Computed values

| Formula | Symmetry | System | Functional | Remark | Result |
|---|---|---|---|---|---|
| monoclinic zirconia | - | N_O–Y_Zr complex, charge +3, spin 1/2, on the O site with 3 Zr at a mean 2.09 Å, about C1 symmetry, nucleus: O with 1 N at 1.36 Å and 3 Zr at 2.26 to 2.41 Å, 1.36 Å from the atom with the most spin | r2SCAN on HSE06 geometries | in a test radical the isotropic part was over 25% off the all-electron value | ¹⁷O isotropic hyperfine coupling constant -21.1 MHz; A_dip(¹⁷O) (A∥ = A_iso + 2A_dip) -22.3 MHz |
| disilicon dinitride oxide | Cmc21, no. 36 | Bi_Si, charge -2, spin 1/2, about C1 symmetry, nucleus: O with 1 Si at 1.60 Å and 1 Bi at 2.08 Å, 2.08 Å from the atom with the most spin | DD-PBE0 on HSE06 geometries | this charge is never the stable one | ¹⁷O isotropic hyperfine coupling constant 0.19 MHz; A_dip(¹⁷O) (A∥ = A_iso + 2A_dip) -5.85 MHz; ¹⁷O quadrupole coupling constant 4.03 MHz; spin density integrated over the atom's Voronoi cell 0.034 electrons |
| monoclinic hafnium oxide | - | S_O–Vac_Hf complex, charge -1, spin 1/2, on the O site with 3 Hf at a mean 2.08 Å, about C1 symmetry, nucleus: O with 1 S at 1.61 Å and 2 Hf at 2.12 to 2.32 Å, 1.61 Å from the atom with the most spin | DD-PBE0 on HSE06 geometries | this charge is never the stable one | ¹⁷O isotropic hyperfine coupling constant -9.61 MHz; A_dip(¹⁷O) (A∥ = A_iso + 2A_dip) -16.7 MHz; ¹⁷O quadrupole coupling constant -9.46 MHz; spin density integrated over the atom's Voronoi cell 0.096 electrons |
| zirconium silicate | I41/amd, no. 141 | Y_Zr–Vac_O complex, charge 0, spin 1/2, about Cs symmetry, nucleus: O with 1 Si at 1.62 Å, 1 Zr at 2.12 Å and 1 Y at 2.34 Å, 3.53 Å from the atom with the most spin, mean of 2 alike | r2SCAN on HSE06 geometries | this charge is never the stable one; in a test radical the isotropic part was over 25% off the all-electron value | ¹⁷O isotropic hyperfine coupling constant -4.79 MHz; A_dip(¹⁷O) (A∥ = A_iso + 2A_dip) -2.03 MHz |
| quartz (silica) | P3221, no. 154 | S_O–Vac_O complex, charge +1, spin 1/2, about C1 symmetry, nucleus: O with 2 Si at 1.61 Å, 4.64 Å from the atom with the most spin | HSE | this charge is never the stable one | ¹⁷O isotropic hyperfine coupling constant -13.2 MHz; A_dip(¹⁷O) (A∥ = A_iso + 2A_dip) -1.29 MHz; ¹⁷O quadrupole coupling constant -5.40 MHz; η_EFG 0.16; spin density integrated over the atom's Voronoi cell 0.010 electrons; PAW-sphere s spin population of the atom 0.001 electrons |
| θ-alumina | - | N_O–Vac_Al complex, charge +1, spin 1/2, on the Al site with 4 O at a mean 1.77 Å and the O site with 3 Al at a mean 1.83 Å, about C1 symmetry, nucleus: O with 4 Al at 1.87 to 2.00 Å, 2.34 Å from the atom with the most spin | r2SCAN on HSE06 geometries | in a test radical the isotropic part was over 25% off the all-electron value | ¹⁷O isotropic hyperfine coupling constant -12.6 MHz; A_dip(¹⁷O) (A∥ = A_iso + 2A_dip) -5.04 MHz |
| HfZrO4 | Pc | Si on Hf's site next to W on Hf's site, polar orthorhombic phase, Hf and Zr in alternate (001) planes, charge 0, spin 1, about C1 symmetry, nucleus: O with 1 W at 2.06 Å, 1 Hf at 2.10 Å and 1 Zr at 2.14 Å, 2.06 Å from the atom with the most spin | HSE | - | ¹⁷O isotropic hyperfine coupling constant 2.50 MHz; A_dip(¹⁷O) (A∥ = A_iso + 2A_dip) 2.20 MHz; ¹⁷O quadrupole coupling constant 2.37 MHz; η_EFG 0.84; spin density integrated over the atom's Voronoi cell 0.078 electrons; PAW-sphere s spin population of the atom -0.001 electrons |
| beta-gallium oxide | C2/m, no. 12 | C_O–Ca_Ga complex, charge 0, spin 1/2, on the O site with 3 Ga at a mean 1.91 Å and the Ga site with 6 O at a mean 2.00 Å, about C1 symmetry, nucleus: O with 3 Ga at 1.83 to 1.99 Å, 2.71 Å from the atom with the most spin | PBEsol on HSE06 geometries | - | ¹⁷O isotropic hyperfine coupling constant -24.2 MHz; A_dip(¹⁷O) (A∥ = A_iso + 2A_dip) -5.04 MHz; ¹⁷O quadrupole coupling constant 4.72 MHz; spin density integrated over the atom's Voronoi cell 0.033 electrons |
| hafnium silicate | I41/amd, no. 141 | P_Si–P_Si complex, charge +1, spin 1/2, about C1 symmetry, nucleus: O with 1 P at 1.68 Å and 2 Hf at 2.13 to 2.15 Å, 1.68 Å from the atom with the most spin | HSE | this charge is never the stable one | ¹⁷O isotropic hyperfine coupling constant -150 MHz; A_dip(¹⁷O) (A∥ = A_iso + 2A_dip) -27.2 MHz; ¹⁷O quadrupole coupling constant -4.13 MHz; η_EFG 0.58; spin density integrated over the atom's Voronoi cell 0.171 electrons; PAW-sphere s spin population of the atom 0.017 electrons |
| rutile titanium dioxide | - | Mg_Ti–Vac_O complex, charge +1, spin 1/2, about C1 symmetry, nucleus: O with 3 Ti at 1.92 to 2.10 Å, 2.59 Å from the atom with the most spin | HSE | this charge is never the stable one | ¹⁷O isotropic hyperfine coupling constant -11.1 MHz; A_dip(¹⁷O) (A∥ = A_iso + 2A_dip) -9.06 MHz; spin density integrated over the atom's Voronoi cell 0.051 electrons; PAW-sphere s spin population of the atom 0.002 electrons; p contribution to the site's PAW-sphere spin magnetisation 0.047 electrons |
| alpha-quartz germanium dioxide | P3121, no. 152 | Hf_Ge–H_i complex, charge 0, spin 1/2, about C1 symmetry, nucleus: O with 2 Ge at 1.73 to 1.76 Å, 1.76 Å from the atom with the most spin | PBEsol on HSE06 geometries | this charge is never the stable one | ¹⁷O isotropic hyperfine coupling constant -33.7 MHz; A_dip(¹⁷O) (A∥ = A_iso + 2A_dip) -8.98 MHz; ¹⁷O quadrupole coupling constant -7.24 MHz; spin density integrated over the atom's Voronoi cell 0.056 electrons |
| B1 magnesium oxide | - | F_O–N_O complex, charge +1, spin 1/2, about C2 symmetry, nucleus: O with 6 Mg at 2.09 to 2.12 Å, 2.97 Å from the atom with the most spin, mean of 2 alike | PBEsol on HSE06 geometries | - | ¹⁷O isotropic hyperfine coupling constant -4.26 MHz; A_dip(¹⁷O) (A∥ = A_iso + 2A_dip) -6.47 MHz; ¹⁷O quadrupole coupling constant -0.57 MHz; spin density integrated over the atom's Voronoi cell 0.039 electrons |
| wurtzite zinc oxide | P63mc, no. 186 | Rh_Zn, charge 0, spin 3/2, about C3v symmetry, nucleus: O with 4 Zn at 1.96 to 1.98 Å, 5.01 Å from the atom with the most spin, mean of 6 alike | DD-PBE0 on HSE06 geometries | - | ¹⁷O isotropic hyperfine coupling constant -0.94 MHz; A_dip(¹⁷O) (A∥ = A_iso + 2A_dip) -0.21 MHz; spin density integrated over the atom's Voronoi cell 0.003 electrons |